DFT results

Within HSE, Ag3Al2GaSe6 (space group P31m) is found to have an energy relative to the composition-weighted average of AgAlSe2 and AgGaSe2 in their P3m1 forms of 0.505 meV atom⁻¹.